DFT results

Compound  Symmetry  Method  Result
CoTaSe2Te2  P-6m2  r2SCAN  average DOS within approximately ±0.2 eV of the Fermi level 0.718 states/eV per atom
ZnLi  Pm-3m  PBEsol  average DOS within approximately ±0.2 eV of the Fermi level 0.308 states/eV per atom; average v_F 10.53 10⁵ m/s